With r2SCAN, we obtain for chlorine as an impurity at the asymmetrical 52.2° (3 -4 0)//(2 -11 10) boundary (Σ = 75) in RuAl with the CsCl structure (lowest configuration found in the search, areal density 3.0 solute atoms/nm²) (remark: not checked against measurements; the solute changed the boundary's structure; a lower structure may exist) a total segregation energy divided by the number of solute atoms (from the most stable site in bulk RuAl, negative if bound) of -4.64 eV.